{"formula": "LiPmGeO4", "sg": "Pbcn", "xc": "HSE06", "remark": "4f levels left out", "computed band gap [eV]": 6.1}
{"formula": "AlMnGeO5", "sg": "Pnnm", "xc": "r²SCAN+U", "computed band gap [eV]": 2.2}
{"formula": "KBC4N4", "sg": "I41/a", "xc": "HSE06", "computed band gap [eV]": 7.8}
{"formula": "AgBa2NaO4", "sg": "P4/mmm", "xc": "HSE06", "computed band gap [eV]": 2.4}
{"formula": "BiAgSeS", "sg": "P63mc", "xc": "HSE06", "computed band gap [eV]": 1.4}
{"formula": "VO2F", "sg": "P1", "xc": "HSE06", "computed band gap [eV]": 3.0}
{"formula": "Mo2VTe4Se2", "sg": "P3m1", "xc": "HSE06", "computed band gap [eV]": 0.0}
{"formula": "Ga2CaS4", "sg": "Fddd", "expt.": "band gap 4.2 eV (orthorhombic)", "xc": "r2SCAN", "computed band gap [eV]": 3.2}
{"formula": "FePaP2O8", "sg": "P-1", "xc": "HSE06", "computed band gap [eV]": 3.0}
{"formula": "In2ZnIr3", "sg": "P4/mmm", "xc": "r2SCAN", "computed band gap [eV]": 0.0}
{"formula": "Ir2CrMo", "sg": "Pmm2", "xc": "r2SCAN", "computed band gap [eV]": 0.0}
{"formula": "Ga3AuMg3Ge2", "sg": "P-62m", "xc": "r2SCAN", "computed band gap [eV]": 0.0}